Simulation summary

Formula & Space group & System & Method & Remark & Result \\
\hline
LiCd₂GaS₄ & I4̄, No. 82 & - & PBEsol & - & Debye characteristic temperature from elastic data 264.4 K \\
La₂Lu₂SiGeO & Cmmm, No. 65 & - & BEEF-vdW & doubtful: it includes the strain energy of another functional's geometry & ΔE_f -1.4 eV per atom \\
UCo2Ge2 & I4/mmm & - & HSE06 & doubtful & ΔE_f -0.5 eV per atom \\
Ag2AsOF5 & Imm2 & - & HSE06 & - & calculated smallest valence-to-conduction band gap at the same k-point 3.314 eV; median energy of optical excitations 13.06 eV \\
FePt6Hg & P4/mmm & - & vdW-DF-C09 & doubtful: it includes the strain energy of another functional's geometry & ΔE_f -0.1 eV per atom \\
MgCu₂In₂S₅ & Cc, No. 9 & - & PBEsol & - & volume per atom 21 Å^3/atom \\
ordered Sc₀.₆In₀.₂Al₀.₂N & R3m, No. 160 & 6 GPa & rev-vdW-DF2 & - & electron band mass 0.47 m_0 \\
AgAlSe2 & P-4m2 & -1.5% biaxial strain in the (001) plane & PET-MAD-S 1.6 (machine-learned potential) & - & E_strain 2.469 meV/atom; direction-averaged in-plane stress σ_ip (positive for tension) -1.085 GPa \\